{"formula": "ordered BaSe₀.₂₅Te₀.₇₅", "sg": "Pmmm", "case": "-2.4% biaxial strain in the (001) plane", "xc": "DFT-LDA", "calculated smallest direct gap [eV]": 1.182}
{"formula": "ilmenite-type LiNbO3", "sg": "R-3", "expt.": "LiNbO3 (R3c): optical gap 3.79 eV", "xc": "HSE06 hybrid DFT", "calculated band gap [eV]": 5.6}